Computed values

formula & case & theory & remark & result \\
\hline
α-cristobalite SiO$_{2}$(101) with a single-silanol density of 4.9 nm⁻² & band of the bend of OH bonded to Si (mixed with the Si-O stretch of OH bonded to Si; motion of the slab's own bonds; the 2nd highest in wavenumber of 3 such; one mode per cell) at the reacting site before the step Ge-O-H* + Hf(NMe2)4 → Ge-O-Hf(NMe2)3* + HNMe2 (earlier: GeCl4 binds at O-H and loses Cl as HCl, then H2O replaces the grafted group's Cl with OH, releasing HCl (three times)), slab model with a cell area of 1.6 nm² & DFT-PBEsol & not checked against measurements; rough, from few k-points & infrared intensity per cell, sum of the two in-plane polarizations 50 km/mol \\
β-Si$_{3}$N$_{4}$(0001) (NH$_{2}$: 6.0 nm⁻², NH: 6.0 nm⁻²) & band of the rock of NH2 bonded to Si (4 modes per cell) at the reacting site after the step Mo(CO)6 → Mo(CO)5* + CO, slab model with a cell area of 1.5 nm² & rev-vdW-DF2 & not checked against measurements; the product may have lower forms & out-of-plane IR intensity per cell 36 km/mol \\
(2×2)-O/Ru(0001), 0.25 ML in hcp hollow sites & band of the symmetric C-H stretch of CH3 bonded to Ru (one mode per cell) at the reacting site after the step InMe3 → InMe2* + Me*, slab model with a cell area of 1.0 nm² & rev-vdW-DF2 & not checked against measurements; the product may have lower forms & out-of-plane IR intensity per cell 14 km/mol \\
a-InGaZnO$_{4}$ (6.9 OH/nm²) & band of the bend of OH bonded to two Zn (the lower in wavenumber of 2 such; one mode per cell) at the reacting site after the step O-H* + Si(OEt)4 → O-Si(OEt)3* + EtOH, slab model with a cell area of 1.2 nm² & r2SCAN+rVV10 & not checked against measurements; one small patch, and a learned potential made the glass; the product may have lower forms & out-of-plane IR intensity per cell 7.7 km/mol \\